Simulation summary

According to PBE, Pd2As in Cmc21, no. 36 ((001) in-plane biaxial strain of +0.75%) has a density of states within about 0.4 eV of the Fermi level of 0.384 states/eV per atom, an energy relative to the unstrained cell of 0.736 meV/atom and a mean in-plane stress, positive in tension of 0.962 GPa.